DFT results

Formula  Method  Valence offset (film less substrate) [eV]  Conduction offset (film less substrate) [eV]
P63/mmc MoS2(0001) on R-3c LaAlO3(10-14), fit 3  r2SCAN+rVV10 with HSE06 band edges  2.02  -1.78
TiO2(100) [P4_2/mnm]/cubic ZnSe(100) heterojunction  r2SCAN+rVV10 with HSE06 band edges  -2.77  -1.74